First-principles data

When Na3InP2O8 (C2/m) is calculated with SevenNet-0+D3(BJ) (machine-learned potential), the bulk modulus is 77 GPa.

We ran DFT-PBEsol on Sc5Cr (Cmmm) (remark: not the ground state) and found that its bulk modulus is 62 GPa.